monoclinic HfO2 (P21/c, No. 14), complex of Si at the Hf position and Nb at the Hf position, charge -2, spin 1/2, about C1 symmetry, nucleus: O with 1 Si at 1.65 Å, 1 Hf at 2.11 Å and 1 Nb at 2.16 Å, 2.16 Å from the atom with the most spin by r2SCAN on HSE06 geometries (remark: may be spin-contaminated) → CQ(¹⁷O) -3.11 MHz, spin density integrated over the atom's Voronoi cell 0.018 electrons